When intermetallic Zr2Ni2Sn (Cmmm, #65) is calculated with MACE-MPA-0 (machine-learned potential), the bulk modulus B is 112 GPa.

We ran PET-OMat-S (machine-learned potential) on BeCuAgSnTe4 (I-4, #82) and found that its bulk modulus B is 45 GPa.

We ran PET-MAD-S 1.6 (machine-learned potential) on CdHgZnTe3 (P3m1) and found that its bulk modulus B is 41 GPa.

When intermetallic Sc2HfCu (P4/mmm, #123) is calculated with PET-OMat-S (machine-learned potential), the bulk modulus B is 78 GPa.

We ran MACE-MPA-0 (machine-learned potential) on tantalum zirconium vanadium nitride (TaZrV2N4) (Pmm2, #25) and found that its bulk modulus B is 294 GPa.

When In5N4P (R3m) is calculated with GFN1-xTB (tight binding), the bulk modulus B is 70 GPa.

We ran PET-OMat-S (machine-learned potential) on intermetallic ZrSc3Ag4Ga4 (C2/m, #12) and found that its bulk modulus B is 84 GPa.

When MgAg2SiS4 (I-42m, #121) is calculated with PET-OMAD-S (machine-learned potential), the bulk modulus B is 64 GPa.

We ran DFT-PBEsol on In4AsP2Te (Cmmm, #65) and found that its bulk modulus B is 71 GPa.

When VMoSi2 (Pmm2) is calculated with PET-MAD-S 1.6 (machine-learned potential) (remark: doubtful: it relaxed to a cell whose proportions differ from the given one's by over 8%), the bulk modulus B is 184 GPa.

When yttrium scandium indium nitride (YScIn2N4) (C2/m, #12) is calculated with PET-OMat-S+D3(BJ) (machine-learned potential), the bulk modulus B is 170 GPa.

We ran HISS on SnSi4C (Imm2, #44) and found that its bulk modulus B is 114 GPa.